At the DFT (r2SCAN) level, VMoC2 [P63/mmc] shows a magnetic moment of 0.0 μB/atom.
At the DFT (r2SCAN) level, LuBi [P-6m2, hexagonal] shows a magnetic moment of 0.0 μB/atom.